crystal  space group  functional  remark  enthalpy of mixing ΔH_mix from the C222 end members Si2GeO6 and GeC2O6 [meV per atom]
monoclinic CGeO6Si  P2  LDA  doubtful: the cell and its end members may not have kept one structure  -23.79